Simulation summary

Task: estimate the r2SCAN meta-GGA result for an O atom (bonded to 1 In and 2 Ga; 2.95 Å from the defect) at an O vacancy holding one H (charge +1; as H on metal; the missing O was bonded to 2 In, 1 Ga and 1 Zn; nearest metals Ga at 1.9 Å, In at 2.3 Å, Zn at 2.5 Å, In at 2.7 Å and In at 3.9 Å) in amorphous indium gallium zinc oxide with an atomic ratio of In:Ga:Zn = 4:1:1 (remark: not checked against measurements; a learned potential made the glass; without the cell's charged background, about 0.2 eV higher per unit of positive charge; with the core hole its sign may differ).
Answer: initial-state O 1s binding-energy shift (relative to its element's mean in the defect-free film) 0.26 eV and initial-state O 1s binding-energy shift (relative to the same atom without the defect) 0.01 eV